Computed values

We ran DFT-HSE06 on B3 Ca5 F1 O9 (space group #8) and found that its theoretical band gap is 6.0 eV.
We ran DFT-r2SCAN on Ga1 Pd7 (space group #225) and found that its theoretical band gap is 0.0 eV.
We ran DFT-HSE06 on In3 S6 Sc1 (space group #146) and found that its theoretical band gap is 2.3 eV.
We ran DFT-r2SCAN on Al1 Dy1 Fe2 (space group #164) (remark: 4f levels left out) and found that its theoretical band gap is 0.0 eV.
When Sr2NBr (space group R-3m) is calculated with DFT-HSE06, the theoretical band gap is 2.9 eV.
When anti-K2NiF4-type Sr4P2O is calculated with DD-RSH-CAM with spin-orbit coupling, the theoretical band gap is 2.2 eV.
We ran GW (G0W0 from r2SCAN) on C6H8O2N3Cl (space group #14) and found that its theoretical band gap is 6.1 eV.
When As4 Ge1 Te7 (space group #164) is calculated with rev-vdW-DF2, the theoretical band gap is 0.2 eV.